First-principles data

With rev-vdW-DF2, we obtain for the band of the O-H stretch of OH bonded to Hf (one mode per cell) at the reacting site before the step O-HfCl2(OH)* + H2O → O-HfCl(OH)2* + HCl (earlier: HfCl4 binds at O-H and loses Cl as HCl, then H2O replaces the grafted group's Cl with OH, releasing HCl) on α-cristobalite SiO2(101) with 4.9 single silanols per nm² (1.6 nm² cell) (remark: not checked against measurements) an infrared intensity (per cell, field normal to the surface) of 22 km/mol.